Computed values

MnNiP(001) (space group P4/nmm), slab thickness = 11.6 Å by PBEsol -> surface energy 2.17 J/m²
CaLaPt₄In₂(112̄0) (space group P6̄m2), slab thickness = 11.5 Å by r2SCAN -> surface energy 1.07 J/m²
La₂WMoC₃ (space group Cm) by PET-OMAD-S (machine-learned potential) -> formation energy -0.21 eV per atom
PdTl₂F₆(110) (space group Fm3̄m), slab thickness = 9.0 Å by r2SCAN -> electron affinity 5.63 eV
LaCuIrGe₂(100) (space group I4̄m2), slab thickness = 4.2 Å by BEEF-vdW -> density of states within about 0.2 eV of the Fermi level 0.671 states/eV per atom
Ba₂SrNb₂O₈ (space group R3̄m) by MS2 (remark: doubtful: it includes the strain energy of another functional's geometry) -> energy of mixing from Ba3Nb2O8 and Sr3Nb2O8 in the R-3m structure 16.09 meV/atom
Cs3KAu2P2 (space group Pm), neutral F interstitial, 32-atom cell by HSE06 -> calculated widest gap near the Fermi level 1.009 eV, calculated gap between filled and empty levels 0.371 eV, net spin moment of the cell 1 μB, largest spin moment on one atom 0.228 μB
ScFe₄As₂(100) (space group P4₂/mnm), slab thickness = 10.4 Å by r2SCAN -> net magnetic moment 1.58 μB per atom
Au5Ag, (10-10) film, about 9 Å thick ({11-20} on the underlying hexagonal axes), with Ni for the outermost Au by HSE06 -> density of states within about 0.2 eV of the Fermi level 0.210 states/eV per atom, spin polarisation near the Fermi level -12.19 %, largest spin moment on one atom 0.996 μB
La₄Pt (space group I4/m), neutral platinum vacancy defect (Vac_Pt), supercell of 25 atoms by r2SCAN -> density of states within about 0.4 eV of the Fermi level 1.319 states/eV per atom
Cd₆ZnS₂Se₅ (space group R3m), neutral antisite zinc on the cadmium sublattice (Zn_Cd) (site 1 of 6), 42-atom supercell, elemental reference states by HSE06 (remark: doubtful: it includes the strain energy of another functional's geometry) -> formation energy -0.24 eV
In₄GeS₃ (space group Pmmn), gold dopant on a germanium site (Au_Ge), on 1 of 4 sublattice sites by r2SCAN -> density of states within about 0.4 eV of the Fermi level 0.176 states/eV per atom